[TASK] C1 Co2 Ru1 Sc1 (No. 123), under biaxial strain of +1% in the (001) plane: total magnetic moment per atom = 0.33 μB/atom